DFT results

| formula | space group | case | theory | result |
|---|---|---|---|---|
| Sc2InSe4 | Cmcm | - | r²SCAN | mean atomic volume 24 A^3/atom |
| Cu4MnTe4 | P-3m1 | - | r2SCAN+rVV10 | mean atomic volume 22 A^3/atom |
| K3Zn2HF6 | I4/mmm | - | r²SCAN | formation enthalpy -2.5 eV per atom |
| NbCoRu | Imma | (011) surface | r²SCAN | γ_surf 2.7 J m-2 |